First-principles data

Crystal & Case & Theory & Remark & BE(Mo 3d5/2) relative to the Fermi edge with single-line experimental calibration [eV] & ΔBE(Mo 3d5/2) vs. the substrate peak [eV] \\
\hline
p(2×1)-O/Mo(110) (0.5 ML, threefold hollow) & surface Mo atom (bonded to 2 O and 10 Mo, and to C of the adsorbate; 1.1 Å below the adsorbate-free surface's top heavy atom) beside reacted GaMe3 (split into C2H6Ga (on O) and CH3 (on Mo)), θ = 0.89 nm⁻² & RPBE ΔSCF on r²SCAN+rVV10 geometries & its lab check passed, but had no case like this; other products may be lower & 228.31 & 0.42 \\